| crystal | symmetry | system | theory | surface energy γ [J/m²] |
|---|---|---|---|---|
| GeSiO4 | Cmmm | (100) surface | r²SCAN | 1.28 |